NbSbO$_5$ in P4/n by PET-OMat-S (machine-learned potential) → elastic modulus C$_{44}$ 36.13 GPa, Poisson's ratio (Voigt–Reuss–Hill average) 0.191, v$_L$ (polycrystal) 4.486 km/s, polycrystalline shear wave velocity 2.773 km/s, Debye temperature Θ$_D$ from the average sound velocity 374.5 K
InRh$_2$NiC in P4/mmm by MACE-MPA-0 (machine-learned potential) → elastic modulus C$_{44}$ 65.38 GPa, Poisson's ratio (Voigt–Reuss–Hill average) 0.337, v$_L$ (polycrystal) 5.492 km/s, polycrystalline shear wave velocity 2.722 km/s, Debye temperature Θ$_D$ from the average sound velocity 386.7 K